Calculated properties

According to PBE, ordered Sn0.5Ge0.5 in No. 194 has an electronic density of states near the Fermi level (within about 0.2 eV) of 0.520 states/eV per atom and a total energy with respect to the R-3m structure of 93.37 meV atom⁻¹. At the vdW-DF-cx level, ordered Ga0.2Al0.8 in No. 139 (remark: doubtful) shows an electronic density of states near the Fermi level (within about 0.2 eV) of 0.397 states/eV per atom. At the revPBE level, HfSeTe in No. 187 shows an electronic density of states near the Fermi level (within about 0.2 eV) of 0.319 states/eV per atom. At the PBE level, LiLaRu2O6 in No. 123 (pressurized to 10 GPa) shows an electronic density of states near the Fermi level (within about 0.2 eV) of 0.674 states/eV per atom. According to PBEsol, ZrHfGeN in No. 160 (ε_[0001] = +1.5%, uniaxial) has an electronic density of states near the Fermi level (within about 0.2 eV) of 0.398 states/eV per atom, an average band velocity magnitude at EF of 6.300 10⁵ m/s and a uniaxial stress σ (positive in tension) of 1.904 GPa. At the PBE level, WMo in Ama2 (+2.4% uniaxial strain along [010], other dimensions held) shows an electronic density of states near the Fermi level (within about 0.2 eV) of 0.440 states/eV per atom, an E(ε) − E(0) of 11.36 meV atom⁻¹ and a uniaxial stress σ (positive in tension) of 9.423 GPa. At the r²SCAN level, TiSi in Cmmm (+2.4% biaxial strain in the (100) plane) shows an electronic density of states near the Fermi level (within about 0.2 eV) of 0.533 states/eV per atom. At the LDA level, TaC in No. 187 (same cell size and shape as TaN) shows an electronic density of states near the Fermi level (within about 0.2 eV) of 0.711 states/eV per atom and an average band velocity magnitude at EF of 4.204 10⁵ m/s. At the LDA level, RhCo3 in No. 11 (-4.5% biaxial strain parallel to (100), zero out-of-plane strain) shows an electronic density of states near the Fermi level (within about 0.2 eV) of 1.416 states/eV per atom, a spin polarization ratio near the Fermi energy of 16.75 %, a highest spin magnetic moment among all atomic sites of 1.221 μB, an E(ε) − E(0) of 95.11 meV atom⁻¹ and a mean in-plane normal stress in the tension-positive convention of -34.75 GPa. At the PBEsol level, Zr2NbO6 in Immm shows an electronic density of states near the Fermi level (within about 0.2 eV) of 0.619 states/eV per atom. At the MS2 level, MnP-type NiSi in Pnma (+1% uniaxial strain along [010]) shows an electronic density of states near the Fermi level (within about 0.2 eV) of 0.242 states/eV per atom. According to PBEsol, NbNCl in No. 31 has an electronic density of states near the Fermi level (within about 0.2 eV) of 0.408 states/eV per atom.